- Si (Fd-3m) with Te on 1.56% of the Si sites (7.7×10²⁰ cm⁻³), periodic array of neutral dopants, at the undoped r2SCAN lattice, site symmetry -43m: r2SCAN (remark: not checked against measurements) mean radius R1 of the first coordination shell of Te 2.643 Å, shift of Te away from its nominal lattice site 0.00 Å, mean NN distance dNN of the replaced atom (undoped host) 2.357 Å